{"formula": "MgAu6", "sg": "P4/mmm", "xc": "r²SCAN+SOC", "density of states within about 0.4 eV of the Fermi level [states/eV per atom]": 0.278}
{"formula": "MnFe₆PtNi₂", "sg": "P4mm", "case": "Co dopant on a Fe site (CoFe) (next to 4 Fe and 8 Ni), x_Co = 16.7%", "xc": "PBEsol", "remark": "doubtful", "density of states within about 0.4 eV of the Fermi level [states/eV per atom]": 1.139, "spin polarisation near the Fermi level [%]": -29.45, "net spin moment of the cell [μB]": 12.87, "largest spin moment on one atom [μB]": 2.650}